1. Al2B3N5 in C2: DFT (PBEsol) calculated minimum direct band gap 3.682 eV
2. CsI, (001) film, ~8 Å thick, outermost Cs replaced by Rb: HSE03 calculated minimum direct band gap 4.565 eV